Simulation summary

Hg6TeS3Se2, two-dimensional structure, +2.4% biaxial strain in its plane; DFT (PBEsol); mean electron mass: 0.21 m_e
IrBiSe [P213], +1.6% uniaxial strain along [111], other dimensions held; GLLB-SC; mean electron mass: 0.32 m_e
Ag2VPO6 [C2/m], -1% biaxial strain in the (100) plane; DFT (PBEsol) (remark: doubtful); mean electron mass: 3.06 m_e
CBr3F3Ge [C2/m], at 1 GPa; r2SCAN+rVV10; mean electron mass: 1.52 m_e
PdTe2Br6 [P-1]; HSE06+D3(BJ); mean electron mass: 0.75 m_e
Hf3TiO8 [R-3m], at 16 GPa; r2SCAN meta-GGA; mean electron mass: 2.42 m_e
Mg3HgTi4N8 [P1]; r2SCAN meta-GGA; mean electron mass: 1.02 m_e
double perovskite LiLa2TaO6, at 6 GPa; vdW-DF-C09; mean electron mass: 1.92 m_e
KNaThCl6 [Cm], on the lattice of KNaPuCl6; DFT (PBEsol) (remark: doubtful); mean electron mass: 7.25 m_e
Ag4SiGeS6 [Cm], at 4 GPa; MS1; mean electron mass: 0.28 m_e
C12H14Cl2P2O8 [P-1]; DFT-LDA (remark: doubtful); mean electron mass: 3.10 m_e
ZnTiBr6 [Fm-3m]; TASK; mean electron mass: 0.38 m_e
Pb3SiO5 [I4/mcm]; DFT (PBEsol); mean electron mass: 0.58 m_e
bromoform (CHBr3) [P63], at 2 GPa; mBEEF; mean electron mass: 2.66 m_e
K4Au2PBi [Amm2], +1% uniaxial strain along [100]; LMBJ; mean electron mass: 0.47 m_e
YScInN3 [Imm2]; r2SCAN+rVV10; mean electron mass: 0.41 m_e
dolomite CaMgC2O6; optB88-vdW; mean electron mass: 2.06 m_e
LuInOSe2 [P4/nmm]; PBEsol+D3(BJ); mean electron mass: 0.11 m_e
Na2AgRhCl6 [Fm-3m]; OFR2; mean electron mass: 0.44 m_e
SrSbS4 [P-1], -1.5% biaxial strain in the (001) plane; r2SCAN meta-GGA; mean electron mass: 0.59 m_e
La2SnN2Se2 [I4/mmm]; DFT (PBEsol); mean electron mass: 0.12 m_e
YScTa2O8 [I-4]; r2SCAN meta-GGA; mean electron mass: 2.84 m_e
RbKS5 [Cm]; HSE06 hybrid DFT; mean electron mass: 0.90 m_e
AlB3N3P [P-6m2]; r2SCAN+rVV10; mean electron mass: 0.31 m_e